DFT results

transition-state theory on r2SCAN+rVV10 gives the reaction N-H* + Ru(tmm)(CO)3 → N-Ru(CO)3(tmm·H)* (Ru(tmm)(CO)3 = tricarbonyl(trimethylenemethane)ruthenium) at a full inhibitor layer of CF3COOH (bound by CF3COOH + NH2* → C2O2F3* + NH3; 3.4 per nm²) on a-Si3N4 slab terminated by NH2 (4.3 nm⁻²) and NH (4.3 nm⁻²) (supercell area 1.16 nm², p_gas = 10 Pa) (remark: not checked against measurements; from a constrained structure, not a true saddle; its edge-sharing tetrahedra may be unusually reactive; one patch of a glass that a learned potential made; the slab has a lower form; the true top may be higher; with estimated vibrations) a log10 of the forward prefactor in s⁻¹ at 250 °C, with the adsorbed state as the initial state of 13.2 and a log10 of the forward rate constant from the adsorbed state (s⁻¹) at 250 °C of -6.8.
r²SCAN gives an O atom (bonded to 1 Ga and 3 Zn; 3.82 Å from the defect) at interstitial H (charge -1; as a hydroxyl; nearest metals Ga at 2.3 Å, Zn at 2.5 Å, Zn at 2.8 Å, Zn at 2.9 Å and Zn at 3.0 Å) in amorphous Ga-Zn mixed oxide with a molar Ga-to-Zn ratio of 1:1 (remark: such values missed their lab check; a learned potential made the glass; metals trap two of the electrons, and in HSE06 such forms are almost never as stable as charge +1; includes a lasting rearrangement of the glass; the sign means little, as η is near 1) a ¹⁷O quadrupolar coupling constant C_Q of -3.11 MHz and an electric-field-gradient (EFG) asymmetry η of 0.96.
transition-state theory on rev-vdW-DF2//r2SCAN+rVV10 gives hexafluoroacetylacetone (enol) adsorbed on bare Mo(110) surface (supercell area 1.12 nm², p_gas = 10 Pa) (remark: this method missed its lab check on desorption) a log10 θ_eq of the intact molecule at 250 °C, neglecting reactions of 0.0.
RPBE ΔSCF on r2SCAN+rVV10 geometries predicts that a C atom (bonded to H and 2 C, and to Ru of the surface; one of 4 alike) of intact adsorbed CpH on RuAl(110) (clean surface) (adsorption density 1.00 nm⁻²) (remark: not checked against measurements) has a core-level C 1s binding-energy shift (relative to C bonded to H and 2 C in gaseous CpH, 1.35 and 1.50 Å from its heavy neighbours, after adding the adsorbate-free surface's work function) of -1.64 eV.
RPBE//rev-vdW-DF2 predicts that the reaction Ru(C2H5)Cp(CO)2* → Ru(C2H5)(CO)2* + (Cp)* on Ru(0001) precovered with 7.5 H per nm² (A = 1.59 nm²) (remark: DFT didn't follow the whole path) has an activation barrier relative to the adsorbed reactant of 0.69 eV and an apparent activation barrier, referenced to the gas-phase reactant of 0.65 eV.
ωB97X-D3(BJ) predicts that gaseous FeBr(CO)4 (name: bromotetracarbonyliron) has a maximum C–Fe–C valence angle of 168 deg.
LAK on r2SCAN geometries predicts that an In atom (neighbours O at 2.09, 2.13, 2.18, 2.21, 2.26 and 2.34 Å; nearest metal Zn at 2.93 Å; 5.14 Å from the defect) at an O vacancy (charge +1; the missing O was bonded to 2 In and 1 Ga; nearest metals Ga at 1.3 Å, In at 1.9 Å, In at 2.7 Å, Ga at 3.3 Å and Zn at 3.6 Å) in amorphous InGaZnO4 of low density (5.53 g/cm³) (remark: a learned potential made the glass; this form is never the stable one in HSE06) has a s-like net spin within the atom's PAW radius of 0.002 electrons, a p-electron spin moment of the atom within its PAW sphere of 0.001 electrons and a d contribution to the atomic spin moment inside the PAW sphere of 0.001 electrons.
rev-vdW-DF2//r2SCAN+rVV10 gives the reaction [C2H5O]* + MoOCl4 → Cl* + [C2H5O]MoOCl3 at a full inhibitor layer of ethanol (bound by EtOH → C2H5O* + ½ H2; 6.7 per nm²) on bare W(110) surface (supercell area of 1.48 nm²) (remark: not checked against measurements; other bonds change too) a reaction energy to the adsorbed products, relative to the separated reactants of -1.61 eV and a reaction energy including product desorption, relative to the separated reactants of -0.35 eV.
r2SCAN+rVV10 predicts that free-standing pristine monolayer InSe (in a periodic sheet of 64 atoms) has a total m_spin of 0.00 μB and a radius of the widest straight channel through the sheet (to the nuclei) of 2.31 Å.
harmonic transition-state theory on optB88-vdW//rev-vdW-DF2 predicts that the decomposition of adsorbed SiIOC(CH3)(CHC(CH3)(O)) to adsorbed SiOC(CH3)(CHC(CH3)(O)) and an adsorbed iodine atom on the silicon-terminated (011) surface of IrSi (indexed with b < a < c) (remark: the same calculation in rev-vdW-DF2 missed its lab check on barriers) has a log10 of the rate constant of the forward reaction in s⁻¹ at 200 °C of 5.9, a log10 of the rate constant of the forward reaction in s⁻¹ at 300 °C of 7.1, a log10 of the rate constant of the forward reaction in s⁻¹ at 400 °C of 7.9 and a log10(k_rev/s⁻¹) at 300 °C, per site at unit coverages of 9.8.
r2SCAN+rVV10 predicts that SiCl2 adsorbed on silicon (100)-(2×1) terminated with one H per dimer atom (molecularly adsorbed at 0.85 per nm²) (remark: not checked against measurements; at best metastable, as a reacted form is lower in r2SCAN+rVV10) has an adsorption energy (negative if bound) of -0.63 eV.
rev-vdW-DF2//r2SCAN+rVV10 gives BH3 on hydroxylated monoclinic ZrO2(-111) with 4.5 bridging OH per nm² (molecularly adsorbed at 0.75 per nm²) (remark: not checked against measurements; a bond of the surface opens) an adsorption energy E_ads, with ½ E(B2H6) as the adsorbate reference of -1.00 eV.
ωB97M-V//PBE0-D3(BJ) gives gaseous MoH(NMe2)3 (remark: a ground state's spin is unsure) a ground-spin-state multiplicity of 3.
HSE06 gives the V_Ge–V_Si center in zinc blende SiGe (F-43m, #216) (an ordered alloy, charge -2, spin 1, about Cs symmetry, nucleus: Si with 3 Ge at 2.47 to 2.62 Å and 2 Si at 2.77 to 2.79 Å, 4.33 Å from the atom with the most spin) a site spin magnetisation (Voronoi-cell integration) of 0.017 electrons, a spin-up minus spin-down s occupation in the atom's PAW sphere of 0.007 electrons and an integrated d spin density inside the atomic PAW sphere of 0.001 electrons.
r²SCAN predicts that Ge on Si's site next to interstitial H in alpha-quartz SiO2 (P3221) (charge +1) has a q_Bader(O) for one atom 0.9 Å from the defect center of -1.43 e, a q_Bader(O) for one atom 1.9 Å from the defect center of -1.43 e, a q_Bader(O) for one atom 2.4 Å from the defect center of -1.43 e, a q_Bader(Si) for one atom 2.6 Å from the defect center of 3.25 e, a q_Bader(O) for one atom 2.6 Å from the defect center of -1.42 e and a q_Bader(O) for one atom 2.9 Å from the defect center of -1.62 e.
r2SCAN+rVV10 on rescaled rev-vdW-DF2 geometries gives Zn-substituted Al3Ta(110) (Al-terminated, one Al → Zn, site depth 4.0 Å) (remark: the same calculation in rev-vdW-DF2 missed its lab check on pure metals) a substitutional formation energy E_form (Zn supplied by solid zinc, Al removed to solid aluminum) of 0.37 eV.
r²SCAN gives C at the Σ3 (112)[1-10] symmetric tilt grain boundary in fcc Cu (most stable site, one solute atom per 0.63 nm²) a shortest C–Cu interatomic distance involving the solute of 1.98 angstrom, a QTAIM charge of the C solute of -1.03 e and a site volume of the C solute from Voronoi tessellation of 7.3 Å3.
r2SCAN-D4//ωB97M-V predicts that the gas-phase reaction RuCpEt(CO)2 + SiH4 → RuCpH(CO)2 + SiH3Et (remark: not checked against measurements; the program warned about an electronic state; oxidative addition wasn't searched) has a one-step enthalpic barrier at 298 K, measured from the isolated reactants of 291.6 kJ/mol.
optB88-vdW//rev-vdW-DF2 gives dissociation of adsorbed CH3C(CH)CH into CH3C(C)CH* and H* on Si-terminated Mo3Si(110) (remark: the same calculation in rev-vdW-DF2 missed its lab check) an activation barrier relative to the adsorbed reactant of 0.79 eV.
r²SCAN predicts that an O atom (bonded to 1 In, 1 Ga and 2 Zn at 1.85 to 2.21 Å) in a-InGaZnO (In:Ga:Zn = 2:2:1) (quenched sample no. 3, free of defects) (remark: such values missed their lab check; a learned potential made the glass) has a ¹⁷O quadrupolar coupling constant C_Q of -2.05 MHz and an electric-field-gradient (EFG) asymmetry η of 0.78.
B3LYP-D4/C-PCM predicts that the first intermediate in the aqueous cleavage of the Si-O bond of Si(OH)3-OHf(OH)3 (a cluster model of a silicate of Hf) by water (helped by H3PO4) (3 further explicit waters, etchant at 1 mol/L, associative path; at this point: adduct) has a Si–O(leaving group) distance of 1.660 angstrom.
a mean-field microkinetic model on optB88-vdW//rev-vdW-DF2 (worse than guessing on published processes) gives thermal ALD of WSi2 on Si-terminated tetragonal WSi2(112) from W(C6H6)2, then SiCl4, then H2 (doses: 10 Pa for 2 s then 100 Pa for 10 s then 100 Pa for 10 s, with 5 s purges) (remark: this model missed its lab check; the model has no sink for the precursor's carbon, so any that stays limits growth; some by-products' volatility is assumed; no growth of WSi2, with solid SiC favoured; that may be false, as this functional puts deposition too far uphill; the lack of growth may be false, as a ligand can't leave in the model) a net Si gain per ALD cycle at a substrate temperature of 100 °C of 0.00 atoms/nm², a net W gain per ALD cycle at a substrate temperature of 100 °C of 0.00 atoms/nm², a net Si gain per ALD cycle at a substrate temperature of 200 °C of 0.00 atoms/nm² and a net W gain per ALD cycle at a substrate temperature of 200 °C of 0.00 atoms/nm².
B2GP-PLYP-D3(BJ)//ωB97X-D3(BJ) predicts that the CCl2Br⁻ + I dissociation channel of electron attachment to an isolated CCl2BrI molecule (remark: not checked against measurements) has a 0 K thermochemical threshold energy of -0.41 eV.
PBEsol predicts that Ti- and O-deficient CaTiO3 perovskite (1 V_Ti and 2 V_O in 8 formula units) (lowest-energy configuration found, zero stress, space group P1, pseudocubic axes with a ≤ b ≤ c) (remark: the same calculation in PBEsol on the r2SCAN+rVV10 structure missed its lab check) has an ε_∞,aa of 5.31, a clamped-ion permittivity along the b axis of 5.38 and an optical dielectric constant along the c axis of 5.34.
rev-vdW-DF2 predicts that the reaction Rh(cod)(Cp)* → Rh(cyclo[CH2CH2CHCHCH2CHCHCH])(Cp)* + H* on Rh(111) precovered with 1.3 (Cp) per nm² (1.57 nm² cell, cod: 1,5-cyclooctadiene) (remark: this method missed its lab check on clean surfaces' barriers) has an activation barrier relative to the adsorbed reactant of 0.71 eV and a ΔΔE_TS (covered − clean, each vs. gas phase) of 0.24 eV.
scalar-relativistic r2SCAN predicts that an isolated system of one neutral phosphorus atom and one neutral krypton atom (lowest state found, V(r)/(Z_1Z_2e²/4πε_0r)) (remark: not checked against measurements) has a screening function φ(0.5 Å) of 0.0711, a screening function φ(0.6 Å) of 0.0479, a screening function φ(0.7 Å) of 0.0338, a screening function φ(0.8 Å) of 0.0251, a screening function φ(0.9 Å) of 0.0191 and a screening function φ(1 Å) of 0.0146.
PBEsol on r2SCAN+rVV10 geometries predicts that a (110)-stacked superlattice of perovskite-structured SrTiO3 and LaAlO3 (1 and 1 cation planes in turn, stress-free, space group Pmma, pseudocubic axes a ≤ b) (remark: not checked against measurements) has a mean Born effective charge Z*_aa of O of -2.69 e, an average Z*_bb(O) of -2.69 e and a site-averaged BEC of O along c of -2.76 e.
HSE06 gives interstitial W in monoclinic HfO2 (P21/c) (charge -1, spin 1/2, about C1 symmetry, nucleus: O with 4 Hf at 2.15 to 2.30 Å and 1 W at 2.28 Å, 2.28 Å from the atom with the most spin) a ¹⁷O A-tensor eigenvalue of smallest magnitude of -5.07 MHz, an intermediate-magnitude principal value of the ¹⁷O hyperfine tensor of -5.85 MHz, a principal component of A(¹⁷O) with the largest absolute value of -10.2 MHz and a core spin-polarisation contribution to A_iso(¹⁷O) of 0.54 MHz.
transition-state theory on ωB97M-V//r2SCAN+rVV10 gives the ligand transfer F* + BCl3 → Cl* + BFCl2, which hands Cl to a top Al atom (originally bonded to 3 O and 3 F) on fluorinated α-Al2O3(0001) with 15.3 F/nm² (cell area 1.37 nm²) (remark: r2SCAN+rVV10 missed its lab check on barriers; a surface atom is also pulled from its site) a log10 of the rate in s⁻¹ at which a free site reacts over the barrier with the gas at 1 Torr, 150 °C of -26.8, a log10 of the rate in s⁻¹ at which a free site reacts over the barrier with the gas at 1 Torr, 250 °C of -21.3, a log10 of the rate in s⁻¹ at which a free site reacts over the barrier with the gas at 1 Torr, 350 °C of -17.5, a log10 of the kinetic constant in s⁻¹ for the adsorbed molecule passing over the barrier at 150 °C of -19.4, a log10 of the kinetic constant in s⁻¹ for the adsorbed molecule passing over the barrier at 250 °C of -13.4 and a log10 of the kinetic constant in s⁻¹ for the adsorbed molecule passing over the barrier at 350 °C of -9.3.
r2SCAN-D4//ωB97X-D3(BJ) gives the reaction WCl5(g) + e⁻ → WCl4⁺(g) + Cl⁻(g) + e⁻ (remark: not checked against measurements) a 0 K thermochemical threshold energy of 7.31 eV.
rev-vdW-DF2 gives BF2 adsorbed on Pt(111) a q_ads (Bader) of 0.24 e, a work function shift on adsorption at 1 adsorbate per 1.29 nm² of 0.17 eV and a highest adsorbate normal-mode frequency (harmonic approximation) of 1289 cm-1.
CCSD(T)//ωB97X-D3(BJ) predicts that the MnH⁻ + H dissociation channel of electron attachment to an isolated MnH2 molecule (remark: not checked against measurements) has a 0 K thermochemical threshold energy of 2.18 eV.